Calculated properties

Within DFT (PBEsol), ZrIrNiSn (R3m) (-2.4% uniaxial strain along [11-20]) is found to have an a-axis length of 4.594 Å, a lattice parameter c of 11.03 Å, a mass per unit volume of 11.71 g/cm^3, an average nearest-neighbor distance of 2.663 Å, a maximum first-shell bond length around zirconium of 3.285 Å and a mean transverse strain ε_trans of 1.341 %.

Within r2SCAN meta-GGA, niobium monotelluride (P6₃/mmc) (-1% isotropic strain within the (11-20) plane) is found to have an a-axis length of 4.518 Å, a lattice parameter c of 5.222 Å, a mass per unit volume of 7.860 g/cm^3, an average nearest-neighbor distance of 2.764 Å, a shortest center-to-vertex distance in the Nb coordination polyhedron of 2.611 Å and a maximum first-shell bond length around niobium of 2.934 Å.